At the GGA-PBEsol level, hexagonal Ni7Pt (P-6m2) (+2.4% isotropic strain within the (0001) plane) shows a net magnetic moment μ of 0.61 μB/atom.
According to r²SCAN, tetragonal Cu2Cr (I4/mmm) has a net magnetic moment μ of 0.00 μB/atom.
At the r²SCAN level, rhombohedral GaMn2VO6 (R3) (+1.6% isotropic strain within the (0001) plane) shows a net magnetic moment μ of 1.00 μB/atom.
According to r2SCAN+rVV10, monoclinic H4MnO2F2 (C2/m) has a net magnetic moment μ of 0.56 μB/atom.